DFT results

We ran DFT (r2SCAN) on paraelectric SrBi2Ta2O9 (I4/mmm) and found that its calculated smallest direct gap is 3.154 eV. In the lab, SrBi2Ta2O9 (Cmc21) shows a band gap of 3.94 eV (photoconductivity). When ZnSn3O4 (I4mm) (+2% uniaxial strain along [001], other dimensions held) is calculated with SevenNet-l3i5+D3(BJ) (machine-learned potential), the energy relative to the unstrained cell is 0.614 meV/atom and the uniaxial stress, positive in tension is 0.559 GPa.